SrCaPtAl [R3m], (11-20) surface, 12.9 Å film | PBEsol+SOC | density of states within about 0.2 eV of the Fermi level: 0.780 states/eV per atom
Ag1 Au2 Sn4 [R-3m, #166], (10-11) facet, d_slab = 11.6 Å | r²SCAN | density of states within about 0.2 eV of the Fermi level: 0.401 states/eV per atom
Pt7Ag6 [R-3m], (10-11) surface, 4.5 Å film | LDA | density of states within about 0.2 eV of the Fermi level: 0.939 states/eV per atom
N1 Ni2 Ti6 [C2/m, #12], (100) facet, d_slab = 15.1 Å | HSE06 | density of states within about 0.2 eV of the Fermi level: 0.546 states/eV per atom
La1 Ru1 Si2 [P21/m, #11], (010) facet, d_slab = 4.1 Å | PBEsol (remark: doubtful) | density of states within about 0.2 eV of the Fermi level: 0.613 states/eV per atom
Ge2 La2 Sc1 [P4/mbm, #127] | HISS+SOC | density of states within about 0.2 eV of the Fermi level: 0.531 states/eV per atom
TiAl3N4 [I4/mmm], (100) surface, 10.3 Å film | optB88-vdW | density of states within about 0.2 eV of the Fermi level: 0.345 states/eV per atom
ZrNb2N [P4/nmm], (101) surface, 9.4 Å film | r2SCAN+SOC | density of states within about 0.2 eV of the Fermi level: 0.816 states/eV per atom